We ran HSE06 hybrid DFT on C2H7GdO8S(01-1) (P-1) (top layer O, then H, from the bulk band edges) and found that its electron affinity χ is 1.71 eV. When the (100) surface of SnV4S8 (F-43m) (ending in 2 S over 2 S and 2 V, from the bulk band edges) is calculated with HSE06 hybrid DFT, the electron affinity χ is 4.90 eV. We ran HSE06 hybrid DFT on defect-spinel aluminum sulfide(001) (top layer 2 S, then 2 Al, from the bulk band edges) and found that its electron affinity χ is 3.94 eV. We ran HSE06 hybrid DFT on the (100) surface of C2H10CdCl4N2 (P21/c) (ending in half a plane of Cd over Cl, from the bulk band edges) and found that its electron affinity χ is 3.36 eV. When the (110) surface of Pb3P2S8 (P213) (ending in S over half a plane of Pb2S4, S, P, S, Pb, Pb and S, from the bulk band edges) is calculated with r2SCAN+rVV10, the electron affinity χ is 3.58 eV. When barium trisulfide(101) (P-421m) (top layer S, then Ba, from the bulk band edges) is calculated with HSE06 hybrid DFT, the electron affinity χ is 2.61 eV. When AgZn2AlSe4(110) (I-42m) (top layer AgAlSe2, then Se, from the bulk band edges) is calculated with HSE06 hybrid DFT, the electron affinity χ is 3.99 eV. We ran r2SCAN meta-GGA on cubic calcium titanate(210) (Pm-3m) (top layer CaO, then TiO2, from the bulk band edges) and found that its electron affinity χ is 2.64 eV. We ran r2SCAN meta-GGA on A-type yttrium oxide(01-11) (top layer O, then Y, from the bulk band edges) and found that its electron affinity χ is 1.00 eV. Experiment gives Y2O3 (Ia-3) an electron affinity of 1.84 eV. When SrLuCuSe3(130) (Cmcm) (top layer Cu, then SrSe, from the bulk band edges) is calculated with HSE06 hybrid DFT, the electron affinity χ is 2.64 eV. When the (101) surface of AgBSe2 (I-42d) (ending in Se over B, from the bulk band edges) is calculated with HSE06 hybrid DFT, the electron affinity χ is 3.33 eV. When the (102) surface of InSbS3 (Pnma) (ending in S over InSbS, from the bulk band edges) is calculated with HSE06 hybrid DFT, the electron affinity χ is 4.40 eV. When rubidium hypophosphite(210) (Pnma) (top layer H, then O, from the bulk band edges) is calculated with HSE06 hybrid DFT, the electron affinity χ is 0.30 eV. We ran HSE06 hybrid DFT on Ba7Sn(BO3)6(10-11) (R-3) (top layer BO, then BaO2, from the bulk band edges) and found that its electron affinity χ is 1.17 eV. When the (112) surface of defect chalcopyrite CdGa2Se4 (I-4) (ending in 1.5 Se (out of 2 Se) over CdGa2, from the bulk band edges) is calculated with r2SCAN+rVV10, the electron affinity χ is 4.57 eV. When the (001) surface of Ca2TiO4 (I4/mmm) (ending in O over Ca, from the bulk band edges) is calculated with r2SCAN meta-GGA, the electron affinity χ is 2.22 eV. When the (112) surface of Sr3SiO5 (I4/mcm) (ending in half a plane of Sr over O, from the bulk band edges) is calculated with HSE06 hybrid DFT, the electron affinity χ is -2.22 eV. When the (001) surface of AgVTeO5 (P21/c) (ending in 2 O over V, from the bulk band edges) is calculated with r2SCAN meta-GGA, the electron affinity χ is 4.14 eV. When Rb4Zr6CCl18(110) (C2/m) (top layer Rb, then Cl and Cl, from the bulk band edges) is calculated with r2SCAN+rVV10, the electron affinity χ is 3.20 eV. When Ag2PdF6(110) (P42/mnm) (top layer F, then 2 F, from the bulk band edges) is calculated with r2SCAN meta-GGA, the electron affinity χ is 6.52 eV. We ran r2SCAN meta-GGA on LiBa3Ru2O9(001) (Cmcm) (top layer BaO3, then Ru, from the bulk band edges) and found that its electron affinity χ is 4.36 eV. When Al4TiO8(001) (C2/m) (top layer O, then Al, from the bulk band edges) is calculated with HSE06 hybrid DFT, the electron affinity χ is 5.37 eV. We ran HSE06 hybrid DFT on Ag2GeTeS2(100) (Imm2) (top layer Ag2GeTeS2, then Ag2GeTeS2, from the bulk band edges) and found that its electron affinity χ is 4.63 eV. When the (100) surface of K2NaNiF6 (I4/mmm) (ending in 2 F over K2NaNiF2, from the bulk band edges) is calculated with HSE06 hybrid DFT, the electron affinity χ is 5.63 eV. When Li4NpO5(101) (I4/m) (top layer O, then Li, O and Np, from the bulk band edges) is calculated with r2SCAN meta-GGA, the electron affinity χ is 3.09 eV. When LiPrO2(001) (P21/c) (top layer O, then LiPrO, from the bulk band edges) is calculated with r2SCAN meta-GGA (remark: 4f levels left out), the electron affinity χ is 1.38 eV. We ran HSE06 hybrid DFT on Ag2InGaS4(101) (I-4) (top layer Ag, then S, from the bulk band edges) and found that its electron affinity χ is 4.45 eV. We ran HSE06 hybrid DFT on wurtzite-stannite Cu2MgSiS4(010) (top layer 2 S, then 2 Cu, from the bulk band edges) and found that its electron affinity χ is 2.88 eV. When NiSc7Br12(11-20) (R-3) (top layer Br, then Br, Br and Sc, from the bulk band edges) is calculated with HSE06 hybrid DFT, the electron affinity χ is 3.38 eV. When Ag3FeF8(100) (P1) (top layer F, then 3 F, from the bulk band edges) is calculated with r2SCAN meta-GGA, the electron affinity χ is 8.01 eV. We ran r2SCAN meta-GGA on the (10-11) surface of YAB (YAl3(BO3)4) (R32) (ending in O over O and Al, from the bulk band edges) and found that its electron affinity χ is 1.92 eV. We ran r2SCAN meta-GGA on AuV2S4(031) (Imm2) (top layer S, then S and V, from the bulk band edges) and found that its electron affinity χ is 5.55 eV.